{"formula": "Li2O", "sg": "I41/amd", "xc": "DFT (PBEsol)", "median optical transition energy [eV]": 6.264}
{"formula": "tetragonal MgC2", "sg": "P4_2/mnm, No. 136", "case": "+1.6% biaxial strain in the (001) plane, other dimensions held", "xc": "r2SCAN meta-GGA", "median optical transition energy [eV]": 7.143, "strain energy E_s [meV/atom]": 4.793, "average in-plane stress (tensile positive) [GPa]": 3.709}